Computed values

| Formula | Symmetry | Case | Functional | Surface energy per unit area [J/m²] |
|---|---|---|---|---|
| HoScS₃ | Pnma | (121) surface plane | DFT-r2SCAN | 0.74 |
| HgGeS | P21/m | (10-1) surface | r²SCAN+rVV10 | 0.26 |
| Rb₂Zn₂Sb₂I | I4/mmm | (105) surface plane | DFT-r2SCAN | 0.26 |
| LiNiAsO₄ | Imma | (211) surface plane | r²SCAN+U | 1.19 |